TiHfV₂N₄ in P3m1 by GGA-PBEsol => incompressibility 241 GPa
Sc₄ZrCu in P4/mmm by vdW-DF2 => average DOS within approximately ±0.2 eV of the Fermi level 1.491 states/eV per atom